DFT results

YGaAlN3 (Cm), Cm site ordering, fraction of unlike pairs = 29%
functional: WC
remark: doubtful: it includes the strain energy of another functional's geometry
energy difference ΔE with respect to the Cm arrangement having 57% dissimilar-atom pairs: 0.012 meV atom⁻¹